{"compound": "intermetallic RuCuAl₄", "space_group": "I422, No. 97", "method": "DFT-PBEsol", "DOS within ~0.2 eV of EF [states/eV per atom]": 0.499}
{"compound": "intermetallic Fe₄Co", "space_group": "I4/mmm, No. 139", "system": "(001) slab, thickness t = 7.0 Å", "method": "DFT (LDA)", "DOS within ~0.2 eV of EF [states/eV per atom]": 1.271, "spin polarization near the Fermi level [%]": -63.16, "maximum site-projected spin moment [Bohr magnetons]": 2.799}
{"compound": "titanium niobium aluminum carbide (TiNbAlC)", "space_group": "P-6m2, No. 187", "system": "(11-20) slab, thickness t = 4.6 Å", "method": "DFT-PBE", "DOS within ~0.2 eV of EF [states/eV per atom]": 0.708}
{"compound": "L12 Pd₃Fe", "space_group": "Pm-3m, No. 221", "system": "(111) slab, thickness t = 4.4 Å", "method": "DFT-PBEsol", "remark": "doubtful", "DOS within ~0.2 eV of EF [states/eV per atom]": 0.999, "spin polarization near the Fermi level [%]": -58.61}